DFT results

Formula, Symmetry, Functional, Remark, Result
Ni2AuIn4, R-3m, DFT-r2SCAN, "metallic, and in good metals electrons carry most of the heat", bulk over shear modulus 3.31; longitudinal sound speed 3.73 km/s; transverse sound speed 1.73 km/s; mean sound speed 1.95 km/s; Debye temperature 215 K; minimum lattice thermal conductivity 0.55 W/(m K)
InNTi4, "Cmcm, no. 63", DFT-r2SCAN, -, "electrons per atom (filled shells, N 2p) 4.2; band centre from the Fermi level (filled shells, N 2p) -5.29 eV"
La2S5Sb, "Pbam, no. 55", DFT-r2SCAN, -, unscreened plasma energy of free electrons 1.88 eV; least unscreened plasma energy over polarisations 1.21 eV; lowest plasmon 16.63 eV; interband onset 0.67 eV; sunlight absorbed by an opaque piece 70 %; daylight through a 10 nm film 51 %
ClHoO5Te2, "P-1, no. 2", r2SCAN+rVV10, -, bulk over shear modulus 1.78; longitudinal sound speed 3.33 km/s; transverse sound speed 1.89 km/s; mean sound speed 2.10 km/s; Debye temperature 247 K; minimum lattice thermal conductivity 0.62 W/(m K)
Ga4ScZn, "Immm, no. 71", DFT-r2SCAN, -, elastic constant (C44) 39.9 GPa; elastic constant (C55) 45.9 GPa; elastic constant (C66) 34.6 GPa
B4Cr3W2, "P2_1/c, no. 14", DFT-r2SCAN, -, largest spin moment within a sphere 0.70 μB; best other order less best altermagnet -1.8 meV per magnetic atom
Al3C3Er, "P6_3/mmc, no. 194", DFT-r2SCAN, -, nearest neighbours (Al–C) 1.97 Å; nearest neighbours (Er–C) 2.52 Å
Ge2In3Mg3Ni, "P-62m, no. 189", DFT-r2SCAN, -, unscreened plasma energy of free electrons 4.19 eV; least unscreened plasma energy over polarisations 3.19 eV; lowest plasmon 13.37 eV; plasmonic quality −ε1/ε2 at 633 nm 0.03; sunlight absorbed by an opaque piece 36 %; daylight through a 10 nm film 11 %